First-principles data

| compound | symmetry | case | theory | remark | substitution energy [eV] |
|---|---|---|---|---|---|
| Co3PdSi4 | R3 | Ru substituting for Co, 1 in 12 | PBE | doubtful: it includes the strain energy of another functional's geometry | -0.43 |
| half-Heusler TiPtGe | No. 216 | gold at the platinum position, 1 in 8 | PET-OMat-S+D3(BJ) (machine-learned potential) | - | 1.68 |
| C15 ZrV2 | - | hafnium at the zirconium position, 1 in 8 | vdW-DF-C09 | doubtful: it includes the strain energy of another functional's geometry | -0.02 |
| rhombohedral InGa2Al2Sb5 | No. 160 | tin at the antimony position (next to 1 Al and 3 Ga), 1 in 20 | LDA | doubtful: it includes the strain energy of another functional's geometry | 0.65 |